First-principles data

When a C dangling bond (backed by three Si) with added OH near the interface of Al2O3 on 4H-SiC(0001) (1.0 Å into the 4H-SiC from interface 2, the C face, (000-1), of 4H-SiC against Al2O3) is calculated with HSE06 hybrid DFT (remark: one site in one model; the site was built around H, so may be tight; a lower structure may be missing; includes a wider rearrangement of the stack; involves a charge that breaks a bond of the interface's own; its depth differs with its charge; not checked against measurements), the binding energy with respect to a gas-phase OH radical, positive when bound, with charge q = -1 before and after is 3.21 eV and the binding energy (positive if bound) relative to a free OH radical (Fermi level at mid-gap of 4H-SiC) is 4.41 eV.
When a Ga dangling bond (backed by three As) with added OH near the interface of Al2O3 on In0.5Ga0.5As(110) (In$_{0.5}$Ga$_{0.5}$As side, 1.1 Å from interface 1, i.e. the upper (110) face of In$_{0.5}$Ga$_{0.5}$As meeting Al$_{2}$O$_{3}$) is calculated with r2SCAN meta-GGA (remark: one site in one model; the site was built around H, so may be tight; a lower structure may be missing; the passivant also bonds to other atoms; not checked against measurements), the binding energy with respect to a gas-phase OH radical, positive when bound, with charge q = 0 before and after is 4.74 eV, the ΔE$_{b}$ (positive if bound) relative to a free OH radical for E$_{F}$ = E$_{VBM}$(In$_{0.5}$Ga$_{0.5}$As) is 4.02 eV, the binding energy relative to an isolated OH radical (positive if bound), E$_{F}$ at the middle of the In$_{0.5}$Ga$_{0.5}$As gap is 4.11 eV and the binding energy (positive if bound) relative to a free OH radical, Fermi level at the CBM of In$_{0.5}$Ga$_{0.5}$As is 4.21 eV.
We ran HSE06 hybrid DFT on a Si dangling bond (backed by three Si, a centre of the Pb family) with added OH near the interface of SiO2 on Si(110) (0.8 Å into the Si from interface 2) (remark: one site in one model; the site was built around H, so may be tight; a lower structure may be missing; not checked against measurements) and found that its binding energy with respect to a gas-phase OH radical, positive when bound, with charge q = 0 before and after is 4.28 eV, its binding energy of OH (positive for bound) referenced to the free OH radical, E$_{F}$ at the valence-band maximum of Si is 4.12 eV, its energy released on binding a free OH radical, Fermi level at the middle of the Si band gap is 4.28 eV and its OH binding energy vs. the free radical, positive when bound, E$_{F}$ at the Si CBM is 4.28 eV.